First-principles data

Compound  Symmetry  Method  Result
orthorhombic Ba2MnPuS5  Cmc21  r²SCAN+rVV10  nearest-neighbour bond length d(Mn–S) 2.31 angstrom; nearest-neighbour bond length d(Pu–S) 2.61 angstrom; nearest-neighbour bond length d(Ba–S) 3.07 angstrom
tetragonal Ge2SbSr2  P4/mbm  r²SCAN+rVV10  atomic volume 27.6 Å³ per atom